Simulation summary

CdMn5Cl12 [C2/m] by r2SCAN+U+rVV10 shifted to the HSE06 gap => static index of refraction (electronic only) 1.82, electronic contribution to the dielectric constant 3.32, optical constant n at 589 nm 1.85, long-wavelength birefringence 0.047, birefringence value (Δn) at λ = 589 nm 0.050, Abbe number V_d 40
SrCaAgSn [F-43m] by r2SCAN meta-GGA => number of 4d electrons per silver atom in filled states 9.9, centroid of the occupied Ag 4d PDOS (E_F = 0) -4.56 eV, number of 5s electrons per tin atom in filled states 1.7, centroid of the occupied Sn 5s PDOS (E_F = 0) -6.89 eV, number of 5p electrons per tin atom in filled states 4.1, centroid of the occupied Sn 5p PDOS (E_F = 0) -1.29 eV
Hf2Ni2Si3 [Cmcm] by r2SCAN meta-GGA => volume per atom 14.3 A^3/atom
MgZrRuPt [F-43m] by r2SCAN meta-GGA => CIELAB lightness L* 74, CIELAB a* (+ red, − green) 1, b* coordinate in CIELAB colour space 2, chroma (C*_ab) 2
Nb3Ru5B2 [P4/mbm] by r2SCAN meta-GGA => number of 4d electrons per niobium atom in filled states 4.0, centroid of the occupied Nb 4d PDOS (E_F = 0) -3.13 eV, number of 4d electrons per ruthenium atom in filled states 7.2, centroid of the occupied Ru 4d PDOS (E_F = 0) -3.33 eV, number of 2p electrons per boron atom in filled states 2.4, centroid of the occupied B 2p PDOS (E_F = 0) -4.74 eV
AlAsSe3 [C2/m] by r2SCAN+rVV10 => C44 6.8 GPa, C55 11.5 GPa, C66 12.1 GPa, C15 1.0 GPa, C25 2.5 GPa, C35 6.7 GPa
LiScTeS4 [Imma] by HSE06 hybrid DFT => calculated minimum direct band gap 1.92 eV, calculated electronic band gap E_g with SOC included 1.18 eV, calculated spin-orbit-corrected direct band-gap energy 1.77 eV
SrCa6Rh [C2/c] by r2SCAN meta-GGA => bulk modulus B 17 GPa
Bi(NO3)(SeO3) [C2/c] by r2SCAN+rVV10 shifted to the HSE06 gap => n (λ = 589 nm, E at 56° to a) 1.89, refractive index at 33° from [001] at a wavelength of 589 nm 2.04, index of refraction for b-polarized light (589 nm) 2.12
Ba6BiSe2At3 [C2/m] by r2SCAN+rVV10 => Ba 5d PDOS at E_F (states/eV/Ba atom) 0.76, Bi 6s PDOS at E_F (states/eV/Bi atom) 0.010, Bi 6p PDOS at E_F (states/eV/Bi atom) 0.057, Se 4p PDOS at E_F (states/eV/Se atom) 0.026, At 6p PDOS at E_F (states/eV/At atom) 0.037
C9H15NOS [P-1] by r2SCAN + spin-orbit coupling => energy separation of the spin-split valence bands 0.00 meV, linear spin-splitting coefficient for holes 0.00 eV Å, magnitude of the conduction-band spin splitting 0.00 meV, conduction-band spin-splitting coefficient α 0.00 eV Å
C2H4CdIN5 [P21/c] by r2SCAN+rVV10 => average Bader volume of Cd 19.7 Å³, average Bader volume of C 5.0 Å³, average Bader volume of N 14.9 Å³, average Bader volume of H 3.7 Å³, average Bader volume of I 52.9 Å³